First-principles data

Compound	Space group	Theory	Result
MgCd2O3	Cmc21	DFT (r2SCAN)	mean on site force constant (Mg) 211 N/m; mean on site force constant (Cd) 147 N/m; mean on site force constant (O) 173 N/m
cadmium oxide	P6₃mc	DFT (r2SCAN)	mean on site force constant (Cd) 143 N/m; mean on site force constant (O) 151 N/m
Sc₂(SeO₃)₂(SeO₄)	P2₁/c	DFT (r2SCAN)	mean on site force constant (Sc) 229 N/m; mean on site force constant (Se) 692 N/m; mean on site force constant (O) 257 N/m
rubidium cobalt trichloride	P6₃/mmc	r2SCAN+U+rVV10	mean on site force constant (Rb) 20 N/m; mean on site force constant (Co) 108 N/m; mean on site force constant (Cl) 66 N/m
Ga₃PSe₃	Pmn2₁	DFT (r2SCAN)	mean on site force constant (Ga) 160 N/m; mean on site force constant (P) 202 N/m; mean on site force constant (Se) 130 N/m
potassium tetrafluoroindate	Pnma	DFT (r2SCAN)	mean on site force constant (K) 37 N/m; mean on site force constant (In) 362 N/m; mean on site force constant (F) 106 N/m
Ti₂Fe₃Sb₂	R3m	DFT (r2SCAN)	mean on site force constant (Ti) 145 N/m; mean on site force constant (Fe) 166 N/m; mean on site force constant (Sb) 205 N/m
Sn₃Te₄	R3̄m	r2SCAN+rVV10	mean on site force constant (Sn) 66 N/m; mean on site force constant (Te) 66 N/m
Sr₃AcMn₂O₈	Amm2	r2SCAN+U	mean on site force constant (Sr) 119 N/m; mean on site force constant (Mn) 365 N/m; mean on site force constant (Ac) 191 N/m; mean on site force constant (O) 127 N/m
EuSn	Cmcm	DFT (r2SCAN)	mean on site force constant (Eu) 57 N/m; mean on site force constant (Sn) 80 N/m
SnGeSe₄	P4̄2c	r2SCAN+rVV10	mean on site force constant (Sn) 187 N/m; mean on site force constant (Ge) 216 N/m; mean on site force constant (Se) 117 N/m
SbOF3	P212121	DFT (r2SCAN)	mean on site force constant (Sb) 689 N/m; mean on site force constant (O) 282 N/m; mean on site force constant (F) 160 N/m